* As2CaMn2 in P-3m1: r2SCAN net magnetic moment 0.00 μB/atom